compound, symmetry, theory, remark, energy relative to the composition-weighted average of MnRuNiGa and MnFeNiGa in their F4̄3m forms [meV per atom]
Mn₂FeRuNi₂Ga₂, "P4̄m2, #115", HSE, doubtful, -73.13